Calculated properties

DFT (r2SCAN) run on Ta3NbHg in No. 129, without spin polarization finished: density = 14.87 g/cm³, cohesive energy = 6.08 eV/atom, states at Fermi level = 0.757 per eV per atom
DFT (r2SCAN) run on Ti16Os16Ir16Ga15Ge in No. 217 finished: bulk modulus = 260 GPa